Relaxed structures from a DFT study of Ti at the coincidence interface of Ir(111) with N-terminated wurtzite AlN(000-1)

They can include metastable forms and reference structures, such as a clean host or a free molecule. Learned potentials proposed many of the starting structures, and made any amorphous part.

A periodic cell (Al36Ir69N36Ti), relaxed in r2SCAN with the first 30 atoms held:
142
Lattice="8.1561 4.7089 0 -8.1561 4.7089 0 0 0 23.4527" pbc="T T T"
N -0.908 1.564 20.079
N -3.626 3.134 20.088
N 1.811 3.134 20.088
N -3.626 6.273 20.079
N 1.811 6.273 20.079
N -0.908 7.843 20.088
N -6.345 4.703 20.174
N -0.908 4.703 20.174
N 4.53 4.703 20.174
Al -2.703 1.592 20.73
Al 2.735 1.592 20.73
Al 0.014 3.104 20.73
Al -2.753 4.704 20.73
Al 2.684 4.704 20.73
Al 8.121 4.704 20.73
Al 0.016 6.301 20.73
Al -2.704 7.813 20.73
Al 2.733 7.813 20.73
Ir -2.273 2.333 23.183
Ir 3.165 2.333 23.183
Ir 0.44 2.362 23.183
Ir -6.345 4.703 23.171
Ir -3.609 4.707 23.183
Ir -0.908 4.703 23.171
Ir 1.828 4.707 23.183
Ir 4.53 4.703 23.171
Ir 7.265 4.707 23.183
Ir 0.446 7.042 23.183
Ir -2.278 7.071 23.183
Ir 3.159 7.071 23.183
Ir -0.911 1.563 1.942
Ir 1.822 1.559 1.928
Ir -4.997 3.911 1.923
Ir -2.27 3.931 1.923
Ir 0.44 3.911 1.927
Ir 3.167 3.931 1.927
Ir 5.878 3.911 1.923
Ir -3.625 6.271 1.942
Ir -0.897 6.267 1.923
Ir 1.811 6.276 1.942
Ir 4.541 6.268 1.923
Ir 0.45 8.64 1.923
Ir 0.464 0.789 4.147
Ir -3.626 3.134 4.12
Ir -0.915 3.141 4.148
Ir 1.812 3.134 4.126
Ir 4.517 3.141 4.147
Ir -4.985 5.479 4.147
Ir -2.261 5.501 4.14
Ir 0.454 5.475 4.147
Ir 3.18 5.493 4.148
Ir 5.898 5.478 4.139
Ir -0.907 7.843 4.121
Ir 1.798 7.842 4.139
Ir -6.342 4.686 6.332
Ir -0.923 4.71 6.332
Ir 4.545 4.714 6.331
Ir 0.458 2.343 6.361
Ir -2.263 2.359 6.352
Ir 3.176 2.357 6.363
Ir -3.633 4.703 6.351
Ir 1.805 4.705 6.362
Ir 7.246 4.706 6.357
Ir -2.263 7.054 6.357
Ir 0.457 7.062 6.358
Ir 3.179 7.052 6.351
Ir -0.926 1.549 8.6
Ir 1.784 1.576 8.585
Ir -4.965 3.931 8.581
Ir -2.266 3.897 8.582
Ir 0.478 3.939 8.584
Ir 3.176 3.889 8.584
Ir 5.913 3.936 8.578
Ir -3.6 6.263 8.6
Ir -0.931 6.284 8.579
Ir 1.811 6.3 8.6
Ir 4.512 6.285 8.582
Ir 0.456 8.601 8.578
Ir 0.331 0.589 10.721
Ir -0.768 3.129 10.718
Ti 1.813 3.137 10.732
Ir 4.757 3.122 10.719
Ir -2.372 5.29 10.72
Ir 3.099 5.372 10.719
Ir -5.05 5.612 10.72
Ir 0.35 5.691 10.721
Ir 5.771 5.683 10.72
Ir 2.038 7.85 10.719
N 0.01 0.031 12.725
N 2.714 1.583 12.745
N 0.017 3.13 12.745
N 5.402 3.126 12.724
N -2.703 4.736 12.731
N 2.705 4.691 12.745
N 0.025 6.248 12.724
N 5.457 6.245 12.731
N 2.683 7.841 12.73
Al -3.625 3.135 13.174
Al -0.907 7.844 13.166
Al -0.902 1.566 13.293
Al -6.35 4.71 13.266
Al -0.898 4.706 13.266
Al 4.528 4.696 13.266
Al -3.627 6.278 13.293
Al 1.811 6.27 13.293
Al 1.812 3.135 13.399
N -3.626 3.134 15.113
N -0.907 7.843 15.108
N -0.906 1.569 15.188
N 1.812 3.134 15.233
N -6.343 4.708 15.168
N -0.904 4.701 15.167
N 4.526 4.703 15.167
N -3.63 6.273 15.188
N 1.815 6.271 15.188
Al -5.431 3.141 15.731
Al -2.717 4.695 15.731
Al -0.009 6.278 15.733
Al 5.427 6.276 15.731
Al -2.712 7.849 15.733
Al 0 9.404 15.733
Al -0.02 3.141 15.774
Al 2.734 4.718 15.774
Al -5.434 6.253 15.774
N -5.437 3.143 17.631
N 5.438 3.143 17.631
N -2.713 4.698 17.63
N -0.009 6.271 17.631
N 5.428 6.27 17.63
N 0.005 9.407 17.631
N -0.007 3.143 17.655
N 2.728 4.705 17.655
N -5.443 6.264 17.655
Al -0.911 1.561 18.2
Al -3.626 3.134 18.209
Al 1.811 3.134 18.213
Al -6.346 4.699 18.239
Al -0.911 4.708 18.239
Al 4.535 4.705 18.239
Al -3.621 6.272 18.2
Al 1.81 6.278 18.2
Al -0.907 7.843 18.209

A periodic cell (Al36Ir68N36Ti), relaxed in r2SCAN with the first 30 atoms held:
141
Lattice="8.1561 4.7089 0 -8.1561 4.7089 0 0 0 23.4527" pbc="T T T"
N -0.908 1.564 20.079
N -3.626 3.134 20.088
N 1.811 3.134 20.088
N -3.626 6.273 20.079
N 1.811 6.273 20.079
N -0.908 7.843 20.088
N -6.345 4.703 20.174
N -0.908 4.703 20.174
N 4.53 4.703 20.174
Al -2.703 1.592 20.73
Al 2.735 1.592 20.73
Al 0.014 3.104 20.73
Al -2.753 4.704 20.73
Al 2.684 4.704 20.73
Al 8.121 4.704 20.73
Al 0.016 6.301 20.73
Al -2.704 7.813 20.73
Al 2.733 7.813 20.73
Ir -2.273 2.333 23.183
Ir 3.165 2.333 23.183
Ir 0.44 2.362 23.183
Ir -6.345 4.703 23.171
Ir -3.609 4.707 23.183
Ir -0.908 4.703 23.171
Ir 1.828 4.707 23.183
Ir 4.53 4.703 23.171
Ir 7.265 4.707 23.183
Ir 0.446 7.042 23.183
Ir -2.278 7.071 23.183
Ir 3.159 7.071 23.183
Ir -0.914 1.566 1.943
Ir 1.817 1.56 1.932
Ir -5.004 3.914 1.928
Ir -2.274 3.932 1.93
Ir 0.435 3.913 1.928
Ir 3.163 3.932 1.929
Ir 5.874 3.912 1.926
Ir -3.632 6.274 1.944
Ir -0.902 6.27 1.93
Ir 1.807 6.276 1.94
Ir 4.533 6.267 1.936
Ir 0.445 8.643 1.929
Ir -3.633 3.138 4.123
Ir 1.802 3.136 4.127
Ir -2.265 5.504 4.146
Ir 0.445 5.477 4.144
Ir -0.915 7.85 4.131
Ir 0.454 0.795 4.154
Ir -0.929 3.14 4.159
Ir 4.506 3.145 4.154
Ir -4.992 5.477 4.158
Ir 3.172 5.5 4.157
Ir 5.885 5.476 4.15
Ir 1.789 7.854 4.155
Ir 1.813 4.717 6.332
Ir -2.275 2.355 6.364
Ir 0.442 2.363 6.384
Ir 3.154 2.359 6.367
Ir -6.36 4.712 6.373
Ir -3.643 4.714 6.352
Ir -0.922 4.71 6.354
Ir 4.522 4.707 6.375
Ir 7.24 4.694 6.351
Ir -2.278 7.061 6.357
Ir 0.444 7.058 6.364
Ir 3.162 7.064 6.362
Ir -0.939 1.586 8.623
Ir 1.75 1.584 8.616
Ir -4.978 3.948 8.582
Ir -2.286 3.894 8.56
Ir 0.439 3.949 8.621
Ir 3.148 3.9 8.585
Ir 5.903 3.941 8.594
Ir -3.65 6.273 8.614
Ir -0.964 6.279 8.587
Ir 1.803 6.273 8.625
Ir 4.494 6.29 8.586
Ir 0.437 8.593 8.584
Ir 0.289 0.526 10.735
Ir 4.753 3.144 10.724
Ir -2.372 5.253 10.707
Ir 3.037 5.261 10.732
Ir -5.11 5.7 10.733
Ir 5.752 5.709 10.719
Ir 0.291 5.758 10.727
Ir 2.105 7.846 10.729
Ti -0.542 3.143 10.788
N -2.667 1.546 12.72
N 0.007 3.117 12.702
N -8.132 4.718 12.733
N -2.665 4.713 12.716
N 2.748 4.734 12.736
N -5.397 6.236 12.732
N 0.036 6.253 12.736
N -2.743 7.832 12.714
N 2.707 7.835 12.734
Al -3.607 3.13 13.178
Al 1.845 3.128 13.197
Al -0.901 7.838 13.181
Al -0.882 1.551 13.303
Al -6.328 4.693 13.27
Al -0.873 4.708 13.282
Al 4.551 4.705 13.265
Al -3.599 6.257 13.284
Al 1.83 6.274 13.297
N -3.61 3.13 15.114
N 1.836 3.13 15.124
N -0.896 7.838 15.116
N -0.888 1.562 15.187
N -6.331 4.7 15.167
N -0.886 4.695 15.169
N 4.549 4.702 15.162
N -3.606 6.264 15.177
N 1.826 6.27 15.188
Al -5.417 3.137 15.733
Al 0.027 3.134 15.736
Al -2.7 4.689 15.733
Al 2.739 4.695 15.735
Al -5.427 6.268 15.733
Al 0.006 6.274 15.735
Al 5.444 6.274 15.733
Al -2.701 7.844 15.731
Al 0.016 9.398 15.735
N -5.428 3.14 17.632
N 0.011 3.14 17.634
N -2.703 4.695 17.631
N 2.735 4.697 17.633
N -5.436 6.267 17.632
N -0.001 6.268 17.633
N 5.438 6.269 17.632
N -2.711 7.849 17.631
N 0.014 9.404 17.633
Al -0.899 1.562 18.193
Al -3.618 3.132 18.208
Al 1.822 3.131 18.207
Al -6.337 4.701 18.23
Al -0.898 4.701 18.231
Al 4.539 4.702 18.231
Al -3.617 6.27 18.193
Al 1.819 6.272 18.192
Al -0.901 7.841 18.208

A periodic cell (Al36Ir68N36Ti), relaxed in r2SCAN with the first 30 atoms held:
141
Lattice="8.1561 4.7089 0 -8.1561 4.7089 0 0 0 23.4527" pbc="T T T"
N -0.908 1.564 20.079
N -3.626 3.134 20.088
N 1.811 3.134 20.088
N -3.626 6.273 20.079
N 1.811 6.273 20.079
N -0.908 7.843 20.088
N -6.345 4.703 20.174
N -0.908 4.703 20.174
N 4.53 4.703 20.174
Al -2.703 1.592 20.73
Al 2.735 1.592 20.73
Al 0.014 3.104 20.73
Al -2.753 4.704 20.73
Al 2.684 4.704 20.73
Al 8.121 4.704 20.73
Al 0.016 6.301 20.73
Al -2.704 7.813 20.73
Al 2.733 7.813 20.73
Ir -2.273 2.333 23.183
Ir 3.165 2.333 23.183
Ir 0.44 2.362 23.183
Ir -6.345 4.703 23.171
Ir -3.609 4.707 23.183
Ir -0.908 4.703 23.171
Ir 1.828 4.707 23.183
Ir 4.53 4.703 23.171
Ir 7.265 4.707 23.183
Ir 0.446 7.042 23.183
Ir -2.278 7.071 23.183
Ir 3.159 7.071 23.183
Ir -0.913 1.564 1.944
Ir 1.822 1.561 1.929
Ir -4.997 3.916 1.937
Ir -2.27 3.933 1.928
Ir 0.441 3.913 1.928
Ir 3.169 3.934 1.936
Ir 5.876 3.912 1.926
Ir -3.627 6.277 1.942
Ir -0.894 6.268 1.935
Ir 1.811 6.274 1.941
Ir 4.538 6.269 1.931
Ir 0.449 8.642 1.928
Ir -3.622 3.131 4.13
Ir 1.813 3.14 4.132
Ir -4.982 5.475 4.148
Ir 0.45 5.481 4.146
Ir 5.905 5.483 4.134
Ir -0.91 7.85 4.128
Ir 0.47 0.794 4.154
Ir -0.917 3.15 4.156
Ir 4.515 3.149 4.162
Ir -2.26 5.502 4.157
Ir 3.182 5.499 4.163
Ir 1.797 7.845 4.158
Ir 7.244 4.708 6.349
Ir -2.267 2.347 6.359
Ir 0.456 2.354 6.367
Ir 3.173 2.362 6.374
Ir -6.341 4.703 6.369
Ir -3.628 4.698 6.359
Ir -0.908 4.71 6.373
Ir 1.823 4.706 6.383
Ir 4.514 4.701 6.403
Ir -2.27 7.062 6.367
Ir 0.448 7.059 6.364
Ir 3.172 7.056 6.374
Ir -0.906 1.57 8.613
Ir 1.774 1.58 8.566
Ir -4.959 3.948 8.584
Ir -2.273 3.877 8.596
Ir 0.483 3.938 8.589
Ir 5.89 3.948 8.581
Ir -3.64 6.29 8.61
Ir -0.937 6.288 8.585
Ir 1.797 6.267 8.62
Ir 4.483 6.264 8.591
Ir 0.442 8.596 8.585
Ti 3.148 3.858 8.754
Ir 0.324 0.548 10.72
Ir -0.644 3.127 10.725
Ir 4.893 3.103 10.735
Ir -2.394 5.261 10.727
Ir 3.075 5.313 10.727
Ir -5.118 5.744 10.715
Ir 0.323 5.707 10.719
Ir 5.768 5.699 10.717
Ir 2.062 7.872 10.716
N 0.015 0.02 12.723
N -0.033 3.124 12.722
N -2.709 4.728 12.723
N 2.733 4.722 12.716
N -5.415 6.241 12.719
N 0.023 6.24 12.72
N 5.457 6.237 12.721
N 2.684 7.831 12.712
N 5.407 3.129 12.762
Al -3.626 3.127 13.168
Al 1.816 3.129 13.168
Al -0.901 7.836 13.182
Al -0.907 1.558 13.291
Al -6.341 4.698 13.266
Al -0.907 4.698 13.266
Al 4.528 4.695 13.276
Al -3.625 6.268 13.297
Al 1.816 6.262 13.288
N -3.626 3.129 15.107
N 1.812 3.129 15.11
N -0.902 7.839 15.117
N -0.907 1.56 15.182
N -6.343 4.7 15.163
N -0.907 4.7 15.163
N 4.528 4.703 15.171
N -3.626 6.267 15.187
N 1.813 6.269 15.18
Al -5.431 3.136 15.729
Al 0.006 3.136 15.728
Al -2.717 4.69 15.73
Al 2.719 4.691 15.731
Al -5.447 6.272 15.731
Al -0.007 6.271 15.731
Al 5.428 6.273 15.731
Al -2.712 7.846 15.728
Al 0.003 9.401 15.731
N -5.436 3.14 17.63
N 0.001 3.14 17.63
N 5.439 3.14 17.63
N -2.713 4.695 17.631
N 2.723 4.695 17.632
N -5.447 6.268 17.632
N -0.008 6.268 17.631
N 5.429 6.269 17.631
N 0.006 9.405 17.631
Al -0.907 1.563 18.191
Al -3.626 3.132 18.206
Al 1.811 3.132 18.206
Al -6.344 4.701 18.228
Al -0.907 4.701 18.227
Al 4.53 4.701 18.227
Al -3.625 6.271 18.189
Al 1.812 6.271 18.191
Al -0.907 7.841 18.205

A periodic cell (Al36Ir69N36Ti), relaxed in r2SCAN with the first 30 atoms held:
142
Lattice="8.1561 4.7089 0 -8.1561 4.7089 0 0 0 23.4527" pbc="T T T"
N -0.908 1.564 20.079
N -3.626 3.134 20.088
N 1.811 3.134 20.088
N -3.626 6.273 20.079
N 1.811 6.273 20.079
N -0.908 7.843 20.088
N -6.345 4.703 20.174
N -0.908 4.703 20.174
N 4.53 4.703 20.174
Al -2.703 1.592 20.73
Al 2.735 1.592 20.73
Al 0.014 3.104 20.73
Al -2.753 4.704 20.73
Al 2.684 4.704 20.73
Al 8.121 4.704 20.73
Al 0.016 6.301 20.73
Al -2.704 7.813 20.73
Al 2.733 7.813 20.73
Ir -2.273 2.333 23.183
Ir 3.165 2.333 23.183
Ir 0.44 2.362 23.183
Ir -6.345 4.703 23.171
Ir -3.609 4.707 23.183
Ir -0.908 4.703 23.171
Ir 1.828 4.707 23.183
Ir 4.53 4.703 23.171
Ir 7.265 4.707 23.183
Ir 0.446 7.042 23.183
Ir -2.278 7.071 23.183
Ir 3.159 7.071 23.183
Ir 1.827 1.543 1.926
Ir -0.903 1.553 1.937
Ir -4.991 3.897 1.927
Ir -2.261 3.916 1.933
Ir 0.446 3.9 1.925
Ir 3.174 3.918 1.928
Ir 5.883 3.897 1.925
Ir -3.619 6.257 1.942
Ir -0.891 6.254 1.923
Ir 1.817 6.256 1.936
Ir 4.547 6.252 1.924
Ir 0.453 8.627 1.93
Ir 0.476 0.759 4.146
Ir -3.615 3.11 4.116
Ir 1.823 3.107 4.114
Ir 4.53 3.116 4.148
Ir -2.249 5.476 4.137
Ir 5.909 5.453 4.136
Ir -0.898 7.818 4.128
Ir 1.81 7.815 4.127
Ir -0.902 3.113 4.162
Ir 0.461 5.449 4.152
Ir -4.971 5.453 4.158
Ir 3.193 5.468 4.152
Ir 0.465 2.314 6.337
Ir -2.23 7.027 6.343
Ir 0.478 7.028 6.349
Ir 3.188 7.007 6.328
Ir -2.248 2.313 6.356
Ir 3.195 2.314 6.36
Ir -6.324 4.661 6.352
Ir -3.598 4.667 6.358
Ir -0.888 4.67 6.377
Ir 1.821 4.66 6.352
Ir 4.547 4.669 6.364
Ir 7.261 4.671 6.364
Ir -4.935 3.865 8.536
Ir 1.838 1.444 8.555
Ir -0.898 1.516 8.605
Ir -2.241 3.842 8.587
Ir 3.239 3.849 8.571
Ir 0.52 3.88 8.608
Ir 5.958 3.882 8.593
Ir -3.6 6.197 8.611
Ir -0.906 6.244 8.59
Ir 1.838 6.242 8.592
Ir 4.53 6.24 8.571
Ir 0.477 8.544 8.596
Ir 0.355 0.558 10.721
Ir 1.952 2.91 10.664
Ir 4.728 3.122 10.717
Ir -2.332 5.275 10.691
Ir 3.071 5.303 10.75
Ir 0.35 5.671 10.737
Ir 5.764 5.723 10.732
Ir 2.027 7.811 10.683
Ir -0.686 3.111 10.764
Ti -4.952 5.428 10.837
N -0.03 0.084 12.734
N -2.731 1.591 12.737
N 2.678 1.664 12.667
N 5.377 3.193 12.724
N -5.491 3.263 12.707
N -2.795 4.815 12.708
N -0.005 6.301 12.721
N -0.111 3.192 12.818
N 2.715 4.833 12.803
Al -3.65 3.184 13.183
Al -0.936 7.894 13.167
Al -0.954 1.611 13.32
Al 1.742 3.253 13.287
Al -6.412 4.794 13.293
Al -0.974 4.779 13.273
Al 4.514 4.766 13.29
Al -3.659 6.372 13.311
Al 1.789 6.38 13.29
N -3.651 3.181 15.118
N -0.933 7.89 15.112
N -0.937 1.605 15.209
N 1.777 3.197 15.171
N 4.511 4.749 15.185
N -6.368 4.771 15.172
N -0.949 4.764 15.172
N -3.667 6.327 15.189
N 1.786 6.343 15.186
Al -0.028 0.029 15.743
Al -2.754 1.611 15.747
Al -5.454 3.197 15.74
Al -0.041 3.192 15.748
Al 5.422 3.187 15.743
Al -2.751 4.744 15.74
Al 2.701 4.763 15.747
Al -0.034 6.326 15.734
Al 2.681 1.623 15.761
N -0.008 0.013 17.637
N -2.744 1.59 17.641
N 2.694 1.591 17.646
N -5.451 3.175 17.635
N -0.021 3.173 17.642
N 5.424 3.167 17.637
N -2.732 4.727 17.634
N 2.71 4.732 17.64
N -0.023 6.297 17.633
Al -0.922 1.588 18.197
Al -3.64 3.16 18.213
Al 1.794 3.165 18.211
Al -6.359 4.729 18.24
Al -0.924 4.731 18.235
Al 4.517 4.729 18.236
Al -3.64 6.299 18.2
Al 1.797 6.302 18.197
Al -0.919 7.865 18.212

A periodic cell (Al36Ir68N36Ti), relaxed in r2SCAN with the first 30 atoms held:
141
Lattice="8.1561 4.7089 0 -8.1561 4.7089 0 0 0 23.4527" pbc="T T T"
N -0.908 1.564 20.079
N -3.626 3.134 20.088
N 1.811 3.134 20.088
N -3.626 6.273 20.079
N 1.811 6.273 20.079
N -0.908 7.843 20.088
N -6.345 4.703 20.174
N -0.908 4.703 20.174
N 4.53 4.703 20.174
Al -2.703 1.592 20.73
Al 2.735 1.592 20.73
Al 0.014 3.104 20.73
Al -2.753 4.704 20.73
Al 2.684 4.704 20.73
Al 8.121 4.704 20.73
Al 0.016 6.301 20.73
Al -2.704 7.813 20.73
Al 2.733 7.813 20.73
Ir -2.273 2.333 23.183
Ir 3.165 2.333 23.183
Ir 0.44 2.362 23.183
Ir -6.345 4.703 23.171
Ir -3.609 4.707 23.183
Ir -0.908 4.703 23.171
Ir 1.828 4.707 23.183
Ir 4.53 4.703 23.171
Ir 7.265 4.707 23.183
Ir 0.446 7.042 23.183
Ir -2.278 7.071 23.183
Ir 3.159 7.071 23.183
Ir -0.909 1.564 1.941
Ir 1.823 1.557 1.928
Ir -4.997 3.912 1.929
Ir -2.269 3.933 1.928
Ir 0.441 3.91 1.931
Ir 3.169 3.93 1.93
Ir 5.876 3.91 1.928
Ir -3.627 6.273 1.949
Ir -0.898 6.266 1.93
Ir 1.81 6.273 1.941
Ir 4.54 6.268 1.932
Ir 0.448 8.639 1.932
Ir -3.625 3.125 4.118
Ir 1.804 3.136 4.118
Ir -0.901 7.847 4.118
Ir 0.467 0.792 4.157
Ir -0.926 3.142 4.157
Ir 4.515 3.137 4.16
Ir -4.979 5.474 4.159
Ir -2.257 5.501 4.16
Ir 0.451 5.476 4.154
Ir 3.183 5.494 4.155
Ir 5.894 5.469 4.156
Ir 1.801 7.852 4.156
Ir -2.268 2.349 6.361
Ir 3.178 2.343 6.384
Ir 0.454 2.354 6.361
Ir -6.339 4.707 6.38
Ir -3.621 4.712 6.384
Ir -0.911 4.707 6.38
Ir 1.808 4.702 6.353
Ir 4.531 4.699 6.381
Ir 7.253 4.702 6.361
Ir -2.274 7.058 6.385
Ir 0.453 7.064 6.354
Ir 3.176 7.056 6.354
Ir -0.905 1.566 8.62
Ir 1.792 1.575 8.589
Ir -2.262 3.895 8.59
Ir 0.488 3.938 8.583
Ir 3.184 3.88 8.586
Ir 5.909 3.935 8.589
Ir -4.955 3.95 8.586
Ir -0.945 6.284 8.586
Ir 1.813 6.274 8.615
Ir 4.501 6.295 8.582
Ir 0.452 8.59 8.583
Ti -3.624 6.274 8.688
Ir 0.299 0.53 10.725
Ir -0.613 3.128 10.725
Ir 4.771 3.171 10.731
Ir -2.356 5.264 10.731
Ir 3.048 5.267 10.72
Ir -5.134 5.678 10.732
Ir 0.323 5.706 10.72
Ir 5.751 5.747 10.725
Ir 2.066 7.848 10.72
N 0.011 0.024 12.732
N -0.032 3.13 12.732
N -2.723 4.733 12.726
N 2.735 4.737 12.722
N 0.019 6.242 12.722
N 5.455 6.249 12.732
N -5.412 6.262 12.726
N -2.743 7.827 12.726
N 2.68 7.843 12.722
Al -3.631 3.135 13.176
Al 1.814 3.139 13.176
Al -0.905 7.839 13.176
Al -0.907 1.565 13.296
Al -6.345 4.713 13.269
Al -0.915 4.699 13.269
Al 4.538 4.7 13.269
Al -3.626 6.274 13.294
Al 1.812 6.274 13.29
N -3.628 3.133 15.114
N 1.811 3.137 15.114
N -0.905 7.842 15.114
N -0.907 1.565 15.186
N -6.343 4.707 15.165
N -0.911 4.704 15.165
N 4.531 4.701 15.165
N -3.626 6.274 15.187
N 1.811 6.274 15.182
Al 2.71 1.57 15.731
Al -5.433 3.141 15.73
Al 0.005 3.141 15.73
Al -2.72 4.695 15.731
Al 2.72 4.696 15.73
Al -0.01 6.275 15.73
Al 5.427 6.275 15.73
Al -2.712 7.847 15.731
Al 0.002 9.404 15.73
N -5.438 3.143 17.631
N 0 3.143 17.631
N 5.439 3.142 17.632
N -2.714 4.697 17.632
N 2.724 4.699 17.631
N -5.447 6.271 17.632
N -0.009 6.27 17.631
N 5.428 6.27 17.631
N 0.006 9.407 17.632
Al -0.908 1.564 18.19
Al -3.627 3.134 18.206
Al 1.811 3.135 18.206
Al -6.345 4.704 18.228
Al -0.908 4.703 18.228
Al 4.53 4.703 18.228
Al -3.626 6.273 18.19
Al 1.811 6.273 18.191
Al -0.907 7.843 18.206

A slab (Al36Ir69N36Ti, net moment 1.8 μB), relaxed in r2SCAN with the first 30 atoms held:
142
Lattice="8.1561 4.7089 0 -8.1561 4.7089 0 0 0 34.36" pbc="T T F"
N -0.908 1.564 13.789
N -3.626 3.134 13.798
N 1.811 3.134 13.798
N -3.626 6.273 13.789
N 1.811 6.273 13.789
N -0.908 7.843 13.798
N -6.345 4.703 13.885
N -0.908 4.703 13.885
N 4.53 4.703 13.885
Al -2.703 1.592 14.441
Al 2.735 1.592 14.441
Al 0.014 3.104 14.441
Al -2.753 4.704 14.441
Al 2.684 4.704 14.441
Al 8.121 4.704 14.441
Al 0.016 6.301 14.441
Al -2.704 7.813 14.441
Al 2.733 7.813 14.441
Ir -2.273 2.333 16.893
Ir 3.165 2.333 16.893
Ir 0.44 2.362 16.893
Ir -6.345 4.703 16.882
Ir -3.609 4.707 16.893
Ir -0.908 4.703 16.882
Ir 1.828 4.707 16.893
Ir 4.53 4.703 16.882
Ir 7.265 4.707 16.893
Ir 0.446 7.042 16.893
Ir -2.278 7.071 16.893
Ir 3.159 7.071 16.893
Ti 0.907 1.569 5.442
N 0.093 0.158 6.331
N 2.555 1.575 6.342
N 0.09 2.998 6.343
N 5.43 3.145 6.515
N 0.015 6.274 6.516
N 5.43 6.277 6.539
N 2.727 7.835 6.536
N -2.726 4.692 6.593
N 2.733 4.729 6.59
Al -0.852 4.726 6.903
Al 4.547 4.722 6.908
Al -3.633 6.331 6.908
Al 1.821 6.296 6.913
Al -0.931 7.801 6.882
Al -3.667 3.061 6.951
Al -1.052 1.566 7.096
Al 1.883 3.257 7.107
Al -6.269 4.576 7.088
N -0.904 4.666 8.837
N -3.659 6.257 8.848
N -0.887 7.878 8.846
N -0.889 1.564 8.948
N -3.619 3.145 8.922
N -6.353 4.718 8.936
N 4.529 4.704 8.913
N 1.813 6.273 8.926
N 1.805 3.122 8.953
Al 5.439 3.143 9.369
Al -2.718 4.698 9.421
Al 2.736 4.727 9.439
Al 0 6.276 9.369
Al 5.415 6.268 9.431
Al 2.724 7.83 9.433
Al -0.008 3.139 9.487
Al -5.437 6.265 9.487
Al 0 9.404 9.482
N -2.707 4.711 11.343
N -0.016 6.264 11.324
N -2.719 7.84 11.323
N -5.442 3.144 11.36
N -0.007 3.146 11.377
N 2.726 4.701 11.363
N -5.439 6.266 11.377
N 5.433 6.267 11.358
N 0.006 9.409 11.377
Al -0.914 1.563 11.901
Al -3.625 3.136 11.89
Al 1.815 3.141 11.907
Al -6.342 4.697 11.937
Al -0.91 4.715 11.927
Al 4.534 4.696 11.906
Al -3.615 6.277 11.894
Al 1.804 6.273 11.877
Al -0.913 7.832 11.891
Ir -0.909 1.563 19.11
Ir 1.82 1.558 19.093
Ir -4.997 3.912 19.091
Ir -2.269 3.93 19.093
Ir 0.44 3.912 19.091
Ir 3.168 3.93 19.093
Ir 5.878 3.912 19.091
Ir -3.628 6.272 19.11
Ir -0.898 6.267 19.093
Ir 1.809 6.272 19.11
Ir 4.539 6.267 19.092
Ir 0.45 8.639 19.093
Ir 0.455 0.785 21.32
Ir -3.627 3.134 21.294
Ir -0.915 3.139 21.311
Ir 1.81 3.134 21.294
Ir 4.522 3.139 21.311
Ir -4.987 5.48 21.31
Ir -2.263 5.494 21.32
Ir 0.45 5.479 21.31
Ir 3.174 5.494 21.32
Ir 5.887 5.479 21.31
Ir -0.909 7.843 21.294
Ir 1.804 7.848 21.311
Ir -2.268 2.353 23.531
Ir 0.455 2.353 23.541
Ir 3.169 2.353 23.531
Ir -6.343 4.703 23.516
Ir -3.63 4.701 23.541
Ir -0.905 4.703 23.516
Ir 1.808 4.701 23.541
Ir 4.532 4.703 23.516
Ir 7.245 4.701 23.541
Ir -2.264 7.062 23.541
Ir 0.451 7.061 23.531
Ir 3.174 7.062 23.541
Ir -0.896 1.562 25.747
Ir -2.29 3.899 25.749
Ir 3.148 3.899 25.748
Ir -3.614 6.271 25.747
Ir 1.823 6.271 25.747
Ir 0.429 8.608 25.748
Ir 1.819 1.592 25.752
Ir -4.963 3.908 25.774
Ir 0.474 3.908 25.774
Ir 5.911 3.908 25.773
Ir -0.899 6.301 25.752
Ir 4.538 6.301 25.752
Ir 0.525 0.725 27.828
Ir -2.191 5.437 27.828
Ir 3.245 5.434 27.828
Ir -1 3.128 27.857
Ir 4.439 3.126 27.858
Ir -5.007 5.584 27.862
Ir 0.432 5.584 27.863
Ir 5.87 5.584 27.863
Ir 1.718 7.836 27.857
